{"formula": "amorphous SiO₂/largely crystalline HfO₂ with an oxide layer whose cations are 75% Lu and 25% Sc", "xc": "r2SCAN with HSE06's opening", "remark": "a learned potential made the glass", "computed slab band gap [eV]": 4.895}
{"formula": "interface between Rh(111) and baddeleyite-type ZrO₂(001)", "xc": "r2SCAN+rVV10 with HSE06 band edges", "electron Schottky barrier [eV]": 1.74}